Simulation summary

IrNiGeSi [#6]; MACE-MPA-0 (machine-learned potential); atomic volume: 14 Å³/atom
sodium aluminum telluride (NaAlTe<sub>2</sub>) [#140]; GGA-PBEsol; atomic volume: 28 Å³/atom
PtAgRh<sub>3</sub> intermetallic [#160]; LDA; atomic volume: 14 Å³/atom
Ti<sub>5</sub>C<sub>2</sub>N<sub>3</sub> [#12], (001)-plane biaxial strain: +1.5%; GFN1-xTB (tight binding); atomic volume: 10 Å³/atom